Simulation summary

the transition state of the gas-phase reaction Al(CH3CH(CH3)O)(CH3)2 + HOSiH2OSiH2OH → Al(OSiH2OSiH2OH)(CH3)2 + CH3CH(CH3)OH, singlet path; path: proton relay through the neighboring OH; second reactant: a molecular model of a pair of neighbouring silanols; surface modeled: silica / ωB97X-D3(BJ) / Al···O separation in the nascent bond 1.89 Å / Mayer's bond order for the nascent aluminum-oxygen bond 0.62 / H-O distance (shorter forming bond) 1.18 Å / H-O Mayer bond order (shorter forming bond) 0.51 / H-O distance (longer forming bond) 1.39 Å / H-O Mayer bond order (longer forming bond) 0.31